interstitial F atom in the subsurface layers of the Co/Si-terminated CoSi$_2$(110) slab, F coverage 9.9 atoms/nm² (8 per cell), most weakly bound atom at its most stable subsurface site within 2.15 Å of the surface, the rest staying adsorbed / rev-vdW-DF2 (remark: the layer reconstructs the surface, and other reconstructions may be lower) / vertical position of F above the clean surface's outermost atoms: -2.29 angstrom / shortest F–Si distance: 1.79 angstrom / shortest F–Co distance: 1.98 angstrom / d(F–F) to the nearest other atom of the adlayer: 4.37 angstrom / Bader effective charge of F: -0.94 e
the gas-phase ligand exchange IrH3F3 + SiH4 → IrH4F2 + SiH3F / PBE0-D3(BJ) on a saddle from the learned potential OrbMol-v2 (remark: not checked against measurements; DFT didn't confirm this saddle; a species has a lower, rearranged form; strong spin-orbit coupling is left out; a species is a high-lying quartet, not what would really form) / transition-state electronic energy relative to the separated reactants (quartet path, step 2 of 2): -29.4 kJ/mol
parallel-stacked bilayer MoSi$_2$N$_4$ (AbBcBbA BcCaCcB), ε$_{biaxial}$ = -4%, registry given bottom first, anions in caps / HSE06 on r²SCAN+rVV10 geometries (remark: not checked against measurements) / theoretical electronic band gap: 3.29 eV
c-elemental silicon, ($\mathrm{O_{i}}$–$\mathrm{Au_{Si}}$) defect complex, ground-state configuration in each charge state / r2SCAN meta-GGA / lowest eigenvalue of the elastic dipole tensor in charge state +1, with the Fermi level at the VBM (positive for lattice expansion): -0.5 eV / P$_2$ (principal elastic dipole components ordered P$_1$ ≤ P$_2$ ≤ P$_3$, positive = expansive), q = +1, E$_F$ = E$_{VBM}$: 2.8 eV / largest principal value of the elastic dipole tensor in charge state +1 with the Fermi level at the VBM (positive for lattice expansion): 22.2 eV